First-principles data

Task: estimate the ωB97X-D3(BJ) result for the saddle point for the gas-phase CoCl2 + SiH(CH3)3 → CoHCl + SiCl(CH3)3 ligand-exchange reaction (quartet PES).
Answer: Co-Cl distance (breaking bond) 2.24 Å, Co-Cl Mayer bond order (breaking bond) 0.65, Si-H distance (breaking bond) 1.77 Å, Si-H Mayer bond order (breaking bond) 0.40, Co-H distance (forming bond) 1.63 Å and Co-H Mayer bond order (forming bond) 0.55

Task: estimate the ωB97X-D3(BJ) result for the reactant complex of the gas-phase insertion Co(tmeda)Cl2 + SiF2 → Co(SiClF2)(tmeda)Cl (quartet; tmeda: tetramethylethylenediamine).
Answer: Co-Cl distance (bond that the reaction breaks) 2.28 Å, Co-Cl Mayer bond order (bond that the reaction breaks) 0.66, Co-Si distance (bond that the reaction forms) 4.14 Å, Co-Si Mayer bond order (bond that the reaction forms) 0.03, Si-Cl distance (bond that the reaction forms) 2.50 Å and Si-Cl Mayer bond order (bond that the reaction forms) 0.49